Computed values

Crystal & Space group & System & Functional & Remark & Result \\
\hline
otherwise Br-terminated Si(001)-(2×1) & - & reaction B2H6(g) → BH3* + BH3(g) (dissociative adsorption) at the two atoms of one dimer (bare Si and bare Si), surface cell area 2.36 nm² & r²SCAN+rVV10 & this method missed its lab check on barriers; the saddle covers only part of the step & E$_{a}$ (relative to the adsorbed state) 0.18 eV; E$_{TS}$ relative to separated reactants -0.27 eV; overall kinetic barrier for reaction and desorption (largest cumulative climb between any state and a later one) 0.52 eV \\
acid dissociation N$_{2}$H$_{5}$⁺ ⇌ N$_{2}$H$_{4}$ + H⁺ in water & - & ligand, in any protonation state: hydrazine & LC-ωPBE-D3(BJ)/SMD//B3LYP-D4 with no outer waters and a literature proton hydration energy & the same calculation in ωB97M-V/SMD missed its lab check; the method's mean absolute error on like measurements is 3.8 log units & pKa value at 25 °C 8.4 \\
reaction Ta((CH3)3CNH)(NH2)* → Ta((CH3)3CNH)(NH)* + H* on N-terminated ε-TaN(10-11) & - & - & harmonic transition-state theory on RPBE//rev-vdW-DF2 & - & log10 k$_{fwd}$ (s⁻¹) at 200 °C 5.6; log10 k$_{fwd}$ (s⁻¹) at 300 °C 7.1; log10 k$_{fwd}$ (s⁻¹) at 400 °C 8.1; lg(k$_{rev}$/s⁻¹) at 300 °C, site-normalised, unit coverages -2.2 \\
dissociative electron attachment to gas-phase MoO(NH$_{2}$) producing MoO⁻ and NH$_{2}$ & - & - & ωB97M-V//ωB97X-D3(BJ) & not checked against measurements; a ground state's spin is unsure & reaction threshold energy from thermochemistry at 0 K 2.83 eV \\
amorphous InGaZnO4 of low density (5.53 g/cm³) & - & O atom (bonded to 3 In and 1 Zn; 3.10 Å from the defect) at an O vacancy holding two H (charge +2; as one H on metal and a hydroxyl; the missing O was bonded to 2 In, 1 Ga and 1 Zn; nearest metals Ga at 1.7 Å, Zn at 2.0 Å, In at 2.6 Å, In at 2.9 Å and Ga at 3.1 Å) & r2SCAN & such values missed their lab check; a learned potential made the glass & ¹⁷O QCC (C_Q) -2.07 MHz; η$_{Q}$ 0.72 \\
alpha-Al$_{2}$O$_{3}$ & - & N-H pair (N$_{O}$–H$_{i}$), charge -1, spin 1/2, about C1 symmetry, nucleus: O with 4 Al at 1.85 to 1.94 Å and 1 H at 2.03 Å, 2.03 Å from the atom with the most spin & r²SCAN on HSE06 geometries & this charge is never the stable one; in a test radical the isotropic part was over 25% off the all-electron value & isotropic part of the ¹⁷O hyperfine tensor -43.6 MHz; oxygen-17 anisotropic hyperfine constant b, defined by A∥ = a + 2b -9.55 MHz \\
orthorhombic GaPt$_{2}$ & #51 & crystal structure from r²SCAN, cell edges b, c, a in order of increasing length & r2SCAN & - & Sharvin conductance per unit area through the (111) plane 0.148 ×10¹⁵ S/m² \\
entrance-channel complex of the gas-phase TaF$_{5}$ + Al(CH$_{3}$)$_{2}$Cl → TaClF$_{4}$ + Al(CH$_{3}$)$_{2}$F exchange reaction & - & multiplicity: singlet & r²SCAN-D4//ωB97X-D3(BJ) & not checked against measurements & H − H(separated reactants) at 298 K -99.0 kJ mol⁻¹ \\